Computed values

Formula & Space group & Case & Method & Remark & Result \\
\hline
tetragonal La$_2$SrS$_2$F$_4$ & I4/mmm, no. 139 & (100)-oriented surface, 6.0 Å thick film & r²SCAN & - & E$_{vac}$ − E$_{CBM}$ 2.58 eV \\
rhombohedral Rh$_3$Mg$_3$Ge & R$\bar{3}$m, no. 166 & indium-for-magnesium substitution (In$_{Mg}$), substituted fraction x = 1/12 & GGA-PBEsol & - & average DOS within approximately ±0.4 eV of the Fermi level 0.281 states/eV per atom \\
orthorhombic NiScP & Pnma, no. 62 & (010)-oriented surface, 7.4 Å thick film & GGA-PBEsol & - & average DOS within approximately ±0.2 eV of the Fermi level 0.501 states/eV per atom \\
tetragonal CoIrW$_2$ & P4/mmm, no. 123 & - & BEEF-vdW & - & average DOS within approximately ±0.4 eV of the Fermi level 0.627 states/eV per atom \\
tetragonal SnGe$_5$Si$_2$ & I$\bar{4}$, no. 82 & - & r²SCAN & - & theoretical max. energy gap near E$_F$ 0.452 eV; theoretical E$_{gap}$ (HOMO-LUMO) 0.452 eV \\
trigonal Ga$_2$LaGe$_2$ & P$\bar{3}$m1, no. 164 & - & r²SCAN & - & volume per atom 22.8 A^3/atom \\
RhIn2 & Fm-3m & (111) surface, 10.9 Å film & r²SCAN & - & surface energy per unit area 0.90 J m-2 \\
cubic NbPbF$_6$ & Fm$\bar{3}$m, no. 225 & (110)-oriented surface, 9.4 Å thick film & optPBE-vdW & doubtful: a missing or small moment may come from starting with too little spin, or none & theoretical bandgap energy 0.00 eV \\
InGa4PAs4 & R3m & - & HSE & - & a 4.045 Å; c-axis lattice parameter 49.72 Å; mass density 5.123 g/cm3; mean NN distance 2.449 Å; smallest interatomic separation 2.371 Å \\
tetragonal CuYbAs$_2$ & P4/nmm, no. 129 & (100)-oriented surface, 5.8 Å thick film & HSE & doubtful: it includes the strain energy of another functional's geometry & surface energy per unit area 1.12 J m-2 \\
MoSe8TiW2 & Pmm2, orthorhombic & Bi on the Se site (next to 1 Mo and 2 W), 1 out of 16 & r2SCAN+rVV10 & - & substitution energy E$_{sub}$ 2.39 eV \\
monoclinic Mo$_2$V$_3$TiHf & C2/m, no. 12 & - & PBEsol+SOC & doubtful: it includes the strain energy of another functional's geometry & alloy formation enthalpy from the R$\bar{3}$m parent compounds Ti$_2$V$_3$Mo$_2$ and Hf$_2$V$_3$Mo$_2$ 3.833 meV per atom \\
tetragonal Al$_5$Co$_4$Fe & P4/mmm, no. 123 & (110)-oriented surface, 4.0 Å thick film & HSE & - & magnetic moment per atom 0.88 μB/atom \\
rhombohedral Cd$_7$S$_3$SeTe$_3$ & R3m, no. 160 & neutral cadmium monovacancy (V$_{Cd}$) (site 7 of 7), 42-site supercell & r²SCAN & doubtful: the moment doesn't fit the electron count, so bands are partly filled on this k-mesh & total magnetization of the cell 0.638 μB; largest on-site spin moment 0.220 μB \\
tetragonal Sn$_3$Mg & I4/mmm, no. 139 & neutral tin monovacancy (V$_{Sn}$) (site 2 of 2), Mg-rich case, periodic cell with 32 atoms & AM05 & doubtful: it includes the strain energy of another functional's geometry & formation energy E$_f$ 0.50 eV \\
W3MoSe3Te5 & Cm & Nb substituting for W (site 2 of 3), 1 in 6 & GGA-PBEsol & doubtful & total magnetization of the cell 0.337 μB; largest on-site spin moment 0.104 μB \\